Q: What does hybrid DFT (HSE06) give for K$_{6}$BaBr$_{8}$ (Fm$\bar{3}$m, cubic)?
A: The calculated lowest direct bandgap is 5.76 eV.

Task: estimate the r²SCAN+rVV10 result for AgZnGaSe$_{3}$ (C222$_{1}$, orthorhombic).
Answer: mass per unit volume 5.59 g/cm³, energy relative to competing phases 13 meV/atom and crystal binding energy relative to isolated atoms 3.27 eV per atom

Q: What does r²SCANh give for CaSiTeO6 (P312)?
A: The atomic volume is 12 A^3/atom.

Task: estimate the DFT (r2SCAN) result for the (31$\bar{2}$) face of CuCdGaSe$_{3}$ (Cm, monoclinic).
Answer: specific surface energy 0.4 J/m²